Calculated properties

Task: estimate the Hartree-Fock result for a neutral S vacancy (next to 1 Cd and 3 Zn) in Zn4Cd2S3Te3 (P3m1, no. 156) (supercell size: 48 atoms).
Answer: calculated maximum gap around the Fermi energy 5.396 eV and calculated energy gap between occupied and unoccupied states 5.396 eV